First-principles data

According to DFT-r2SCAN, Dy₂BiO₂ [I4/mmm, #139] has an incompressibility of 78 GPa.
At the r2SCAN shifted to the HSE06 gap + SOC level, Mg₂BiBr [Cmcm, #63] shows a zero-frequency electronic refractive index of 2.63, an electronic dielectric constant of 6.90, a n at 589 nm of 3.15, a long-wavelength birefringence of 0.545, a Δn at 589 nm of 1.064 and a direct absorption onset at α = 1 μm⁻¹ of 1.55 eV.